Q: What does r2SCAN+rVV10 give for C16H14CaO8 in #15?
A: The electron mass (at 18° from the normal to the bc plane) is 7.1 m_e, the electron mass (along b) is 10 m_e and the electron mass (at 18° from c) is 14 m_e.

Task: estimate the r2SCAN+rVV10 result for NaAgPbBr4 in Imma.
Answer: electron mass (along b) 0.41 m_e, electron mass (along a) 0.49 m_e and electron mass (along c) 0.70 m_e

Task: estimate the r2SCAN+rVV10 result for CeBa3Se7 in #44.
Answer: electron mass (along a) 12 m_e

Q: What does r2SCAN+rVV10 give for LiNaCsBr3 in #63?
A: The electron mass (along a) is 0.34 m_e, the electron mass (along b) is 0.35 m_e and the electron mass (along c) is 0.37 m_e.

Q: What does r²SCAN give for PdCuCsF5 in #74?
A: The electron mass (along c) is 7.5 m_e, the electron mass (along b) is 16 m_e and the electron mass (along a) is 22 m_e.

Task: estimate the r2SCAN+rVV10 result for PuCuCs2Br6 in #12.
Answer: electron mass (at 4° from [10−1]) 9.7 m_e, electron mass (at 30° from the normal to the ab plane) 14 m_e and electron mass (along b) 16 m_e

Q: What does r2SCAN+rVV10 give for Mg3[BPO4(OH)3]2·6H2O in #2?
A: The electron mass (at 15° from [1−10]) is 0.51 m_e, the electron mass (at 19° from [111]) is 0.53 m_e and the electron mass (at 13° from [11−1]) is 0.55 m_e.

Q: What does r2SCAN+rVV10 give for U3AgRb2S8 in #8?
A: The electron mass (along a) is 0.55 m_e and the electron mass (along b) is 2.2 m_e.

Q: What does r2SCAN+rVV10 give for TlNa2Cl5 in #63?
A: The electron mass (along c) is 0.47 m_e, the electron mass (along a) is 0.69 m_e and the electron mass (along b) is 1.3 m_e.

Q: What does r²SCAN give for InNaP2O7 in #14?
A: The electron mass (along c) is 0.47 m_e, the electron mass (along b) is 0.50 m_e and the electron mass (normal to the bc plane) is 0.55 m_e.

Q: What does r2SCAN+rVV10 give for C15H17ClN2 in #2?
A: The electron mass (at 6° from [101]) is 9.0 m_e, the electron mass (at 10° from the normal to the ac plane) is 12 m_e and the electron mass (at 18° from [10−1]) is 22 m_e.

Q: What does r2SCAN+rVV10 give for C6H8K2O8 in #14?
A: The electron mass (along b) is 20 m_e, the electron mass (at 18° from [10−1]) is 34 m_e and the electron mass (at 31° from [101]) is 38 m_e.